Simulation summary

rev-vdW-DF2 run on bare Cu2O(111), ordered monolayer of the alcohol C10H5F17O (R-OH → RO* + H*, R = 1H,1H,2H,2H-perfluorodecyl, H* on a surface anion) (remark: this kind of calculation missed its lab check; a non-stoichiometric surface may be more stable; at one density or more, protons moved, so the layer isn't quite the equation's product; at one density or more, includes a rearrangement of the surface; at one density or more, the reference surface relaxed to a lower form) finished: coverage Γ of lowest E per molecule (tested at 1.61, 2.15 and 3.23) = 3.23 molecules/nm²
HSE06+rVV10 on r2SCAN+rVV10 geometries run on one Mo atom on a free-standing 1H-WSe2 sheet with an O impurity on one Se site of the upper surface (remark: not checked against measurements; assumes that the spin changes freely; a lower state that displaces an atom of the sheet isn't counted) finished: barrier to cross the sheet from its most stable binding site = 1.79 eV
DFT (r2SCAN) run on amorphous In-Ga-Zn oxide (In:Ga:Zn = 1:1:2), O atom (bonded to 1 In and 3 Ga at 1.82 to 2.50 Å), defect-free, quenched sample 4 (remark: such values missed their lab check; a learned potential made the glass) finished: ¹⁷O C_Q = -3.35 MHz, EFG tensor asymmetry = 0.68
HSE06//r2SCAN+rVV10 run on clean C(100)-(2×1) surface of diamond, with symmetric dimers, after uptake of 23.7 O atoms/nm², surface unit cell of 1.01 nm² (remark: a rebuilt layer, which a real surface needn't reach; r2SCAN+rVV10 missed its lab check on level shifts; r2SCAN+rVV10's magnetism here may be an artefact) finished: vacuum potential energy step change from the unmodified surface, relative to the deep-slab potential = 3.49 eV
optB88-vdW//rev-vdW-DF2 run on the reaction CH4* → CH3* + H* on Si-terminated C49-TiSi2(021) (axes a < c < b) (remark: not checked against measurements) finished: ΔE_r (each adsorbed species calculated separately) = -0.46 eV
r2SCAN on r2SCAN+rVV10 geometries run on gaseous phenol, C atom (bonded to H and 2 C; the highest in binding energy of 3 such; one of 2 alike), single molecule in vacuum finished: ground-state Bader charge of C = -0.14 e, final-state Bader charge of C, including the core-hole charge = -1.20 e, spread of initial-state C 1s binding-energy shifts over like sites (maximum minus minimum) = 0.05 eV
transition-state theory on HSE06-D3(BJ)//r2SCAN+rVV10 run on amorphous HfO2 with 6.7 OH per 100 Å² of surface, reaction [C2H5S]* + HfCl4 → Cl* + [C2H5S]HfCl3 at a full inhibitor layer of ethanethiol (bound by EtSH + OH* → C2H5S* + H2O; 3.3 per nm²), less one molecule per cell,, surface cell area 1.19 nm², p = 10 Pa (remark: not checked against measurements; from a constrained structure, not a true saddle; in the adsorbed product the ligand only bridges to the surface; one patch of a glass that a learned potential made; the true top may be higher; with estimated vibrations) finished: lg(r_net / s⁻¹) per site, competing pathways excluded, T = 150 °C = -7.5, lg(r_net / s⁻¹) per site, competing pathways excluded, T = 250 °C = -3.9, lg(r_net / s⁻¹) per site, competing pathways excluded, T = 350 °C = -0.1
PBEsol (partly with r2SCAN force constants) + T-matrix and Boltzmann transport run on diamond cubic silicon, substitutional Mn dopant, neutral defect with 3 unpaired electrons, concentration 1 × 10²⁰ cm⁻³ (remark: the same calculation in r2SCAN missed its lab check; leaves out scattering by the defect's spin or reorientation; rough, as its electronic state depends on the k-points; rough, as an atom is too loosely held to be harmonic) finished: lattice contribution to the thermal conductivity at 200 K = 31.4 W m⁻¹ K⁻¹, lattice contribution to the thermal conductivity at 400 K = 24.0 W m⁻¹ K⁻¹, lattice contribution to the thermal conductivity at 600 K = 18.9 W m⁻¹ K⁻¹